Simulation summary

monoclinic Hf₂Zr₂Nb₂C₃N₃ (space group #6) / r²SCAN+rVV10 (remark: doubtful: it includes the strain energy of another functional's geometry) / energy of mixing ΔE_mix (reference states: Hf₄Nb₂C₃N₃ and Zr₄Nb₂C₃N₃, both in space group Pm) 3.336 meV/atom